Calculated properties

[DFT-PBEsol] orthorhombic ordered Sc0.8In0.2N (Immm), (0 1 0) surface plane, slab thickness = 9.0 Å: calculated electronic band gap = 0.7 eV
[r2SCAN+rVV10] hcp scandium, (10-10) surface plane, slab thickness = 14.4 Å (remark: doubtful: it includes the strain energy of another functional's geometry): surface energy γ = 1.4 J/m2
[RPBE] Nb4C3 (R-3m), N substituting for C (site 2 of 2), 1 in 12: DOS near E_F (about ±0.4 eV) = 0.335 states/eV per atom
[LAK] monoclinic RuPtGeSi (P21), neutral ruthenium vacancy (V_{Ru}), 32-atom supercell, referenced to the pure elements (remark: doubtful: it includes the strain energy of another functional's geometry): E_form = 1.1 eV
[MS2] cubic CoNi3Si8 (Pm-3m), neutral silicon on the nickel site (Si_{Ni}), supercell of 24 atoms: DOS near E_F (about ±0.4 eV) = 0.256 states/eV per atom
[TPSS] InSe (R3m), sheet, 2 layers: ionization energy = 5.7 eV
[DFT-PBEsol] tetragonal Mg2SnZnO4 (I4mm), (1 1 0) surface plane, slab thickness = 4.3 Å: ⟨d_NN⟩ = 2.000 Å, film thickness (nucleus to nucleus) = 2.669 Å, separation of the closest pair of atoms = 1.927 Å
[AM05] YAlO3 (Imma): calculated maximum bandgap in the neighbourhood of the Fermi energy = 4.322 eV, calculated gap between the highest occupied and lowest unoccupied levels = 4.322 eV
[DFT-PBE] Al2AsP (P3m1), (11-20) surface, 5.9 Å film: surface energy γ = 0.8 J/m2
[DFT-PBE] tetragonal TiIrO4 (I-4m2), neutral titanium on the iridium site (Ti_{Ir}), 30-atom supercell, referenced to the pure elements: E_form = -7.8 eV
[DFT-PBEsol] cubic GeTiO4 (F-43m), neutral germanium vacancy (V_{Ge}), supercell of 24 atoms: net spin magnetisation per cell = 4 μB
[DFT-PBEsol] NiAs-type nickel bismuthide, (10-10) surface plane, slab thickness = 14.2 Å: ⟨d_NN⟩ = 2.610 Å, film thickness (nucleus to nucleus) = 12.79 Å, separation of the closest pair of atoms = 2.539 Å
[DFT-PBEsol] monoclinic CoPtGeSi (P21), (1 0 0) surface plane, slab thickness = 8.9 Å: DOS near E_F (about ±0.2 eV) = 0.299 states/eV per atom
[DFT (LDA)] Zn2GeSiN4 (P21): V/N = 10 Å³ per atom
[DFT-PBEsol] monoclinic ordered Hf0.5Zr0.5N (Pm), carbon substitutional on nitrogen (C_{N}) (site 1 of 6), on 1 of 12 sublattice sites: substitutional energy = 1.5 eV
[RPBE] trigonal TaSiC2 (P3m1): DOS near E_F (about ±0.4 eV) = 0.289 states/eV per atom
[HSE06@PBE] β-tin nitride, carbon substitutional on nitrogen (C_{N}) (site 2 of 2), on 1 of 16 sublattice sites: calculated maximum bandgap in the neighbourhood of the Fermi energy = 1.357 eV, calculated gap between the highest occupied and lowest unoccupied levels = 1.357 eV, net spin magnetisation per cell = 1 μB, largest single-site spin moment (m_max) = 0.244 μB; vs observed: undoped Sn3N4 (γ, spinel, Fd-3m): band gap 1.55 eV
[DFT (r2SCAN)] HfZrO4 (P-4m2): lattice constant a = 3.589 Å, lattice parameter c = 5.216 Å
[DFT (r2SCAN)] rhombohedral AgAu4CuSn6 (R3) (remark: doubtful: the cell and its end members may not have kept one structure): ΔH_mix relative to Au5CuSn6 (R-3) and Ag5CuSn6 (R-3) = -0.730 meV/atom
[DFT-PBEsol] orthorhombic Y2CN3Br (Cmmm), oxygen substitutional on nitrogen (O_{N}) (next to 4 Y), on 1 of 12 sublattice sites: calculated maximum bandgap in the neighbourhood of the Fermi energy = 2.010 eV, calculated gap between the highest occupied and lowest unoccupied levels = 0.000 eV
[optB88-vdW] monoclinic ordered CaAs0.5P2.5 (Cm): DOS near E_F (about ±0.4 eV) = 0.065 states/eV per atom, ΔH_mix relative to CaAs3 (C2/m) and CaP3 (C2/m) = 21.80 meV/atom
[DFT-PBE] monoclinic As4P (Cm), neutral phosphorus on the arsenic site (P_{As}) (site 8 of 8), supercell of 30 atoms: DOS near E_F (about ±0.4 eV) = 0.128 states/eV per atom
[mBJ] α-germanium telluride (R3m), bismuth substitutional on tellurium (Bi_{Te}), on 1 of 16 sublattice sites (remark: doubtful): calculated maximum bandgap in the neighbourhood of the Fermi energy = 0.564 eV, calculated gap between the highest occupied and lowest unoccupied levels = 0.000 eV; vs observed: undoped GeTe (R3m): optical gap 0.5 eV
[DFT-PBEsol] FeB-type hafnium monosilicide, (0 0 1) surface plane, slab thickness = 5.2 Å: ⟨d_NN⟩ = 2.544 Å, film thickness (nucleus to nucleus) = 4.242 Å, separation of the closest pair of atoms = 2.405 Å